Calculated properties

| formula | space group | theory | remark | mean electronic relative permittivity | long-wavelength refractive index (mean over directions) |
|---|---|---|---|---|---|
| strontium disulfide | C2/c | GGA-PBEsol | doubtful | 6.151 | 2.480 |